glassy InGaZnO4, Zn atom (neighbours O at 1.95, 2.02, 2.04 and 2.24 Å; H at 1.82 Å; nearest metal In at 2.93 Å; 1.82 Å from the defect) at an O vacancy holding two H (charge 0; as two H on metals; the missing O was bonded to 2 In, 1 Ga and 1 Zn; nearest metals In at 2.1 Å, Zn at 2.2 Å, Ga at 2.3 Å, In at 2.6 Å and Zn at 3.0 Å) by HSE06 ΔSCF on r2SCAN geometries (remark: not checked against measurements; a learned potential made the glass) -> EB(Zn 2p) − ⟨EB(Zn 2p, defect-free film)⟩ -0.42 eV